Calculated properties

1. (-111)-oriented triclinic GaCu₅Si₂Se₈ surface in P1: r2SCAN (remark: may be polar) surface energy 0.41 J/m²
2. (101)-oriented orthorhombic AlMnZr surface in Imma: r2SCAN surface energy 1.78 J/m²
3. orthorhombic VCuO₄ in Imma: r2SCAN+U energy of formation -1.57 eV per atom
4. cubic Al₃Li₅Se₆Br₂ in I-43m: r2SCAN+rVV10 energy of formation -1.36 eV per atom
5. trigonal TaSeO₃F₃ in P3: r2SCAN+rVV10 calculated band gap 4.71 eV
6. rhombohedral MgHfO₃ (magnesium hafnate) in R-3: r2SCAN density 7.29 g/cm³, energy above competing phases 60 meV/atom, cohesive energy 6.76 eV/atom
7. alpha-LiGaO2 in R-3m: r2SCAN+rVV10 density 5.18 g/cm³, energy above competing phases 18 meV/atom, cohesive energy 4.82 eV/atom [measured: LiGaO2 (orthorhombic, class 2mm, Pna21): density 4.19 g/cm³]
8. Ir2Zn2Al in I4/mmm: r2SCAN volume 13.5 Å³ per atom
9. tetragonal SnBa₈O₆ in I4/mmm: r2SCAN shear modulus 25 GPa, Young's modulus 64 GPa
10. Li4Sc3Zr7Ir8Cu3Sn6Sb4 in Pm, (211) surface: r2SCAN (remark: may be polar) surface energy 1.73 J/m²
11. rhombohedral Y₁₃BaK₁₂SbS₂₅ in R3: r2SCAN volume 26.3 Å³ per atom
12. (0001)-oriented hexagonal GaAsO₃ surface in P6₃22: r2SCAN+rVV10 ionization potential 6.28 eV
13. cubic In₆Pd₄IrLi₅ in F-43m: r2SCAN+rVV10 density 8.45 g/cm³, energy above competing phases 27 meV/atom, cohesive energy 3.58 eV/atom, states at Fermi level 0.35 per eV per atom
14. Co3B in Pnma, (110) surface: r2SCAN surface energy 2.54 J/m²
15. cubic AlAcO₃ in Pm-3m: r2SCAN bulk modulus 203 GPa
16. orthorhombic PbCu₂La₂ in Cmmm: r2SCAN energy of formation -0.42 eV per atom
17. triclinic MnKS₂ in P-1: r2SCAN net moment 0.00 μB per atom
18. trigonal Sc₉Cs₂Te₁₂ in P-31m: r2SCAN+rVV10 bulk modulus 38 GPa
19. cubic Cd₃Pd₂ in P4₁32: r2SCAN+rVV10 density 10.30 g/cm³, energy above competing phases 82 meV/atom, cohesive energy 2.89 eV/atom, states at Fermi level 0.38 per eV per atom
20. (221)-oriented orthorhombic Sn₂AuPd₅ surface in Cmmm: r2SCAN adsorption energy of H by r2SCAN -0.62 eV, adsorption energy of S by r2SCAN -0.77 eV, adsorption energy of H less that of S by r2SCAN 0.15 eV
21. monoclinic Au₂GeP₃ in P2/c: r2SCAN net moment 0.00 μB per atom
22. (110)-oriented tetragonal Mg₄Po₃Se surface in I-42m: r2SCAN surface energy 0.34 J/m²
23. NaReN2 in P-6m2, temperature: 300: Boltzmann equation in PET-MAD, on a structure that the potential relaxed and DFT didn't share of the lattice thermal conductivity that is tunnelling between modes at 300 K by the Boltzmann equation in a learned potential 0.00 %, share of the heat-carrying phonons' scattering that is by four-phonon collisions at 300 K by the Boltzmann equation in a learned potential 10.0 %, free path beyond which half of the heat is carried at 300 K by the Boltzmann equation in a learned potential 110.7 nm, lattice thermal conductivity along a at 300 K by the Boltzmann equation in a learned potential 107.38 W/(m K), lattice thermal conductivity along b at 300 K by the Boltzmann equation in a learned potential 107.38 W/(m K), lattice thermal conductivity along c at 300 K by the Boltzmann equation in a learned potential 12.81 W/(m K)
24. CuZn2Ta2N5 in Cmc21: r2SCAN net moment 0.00 μB per atom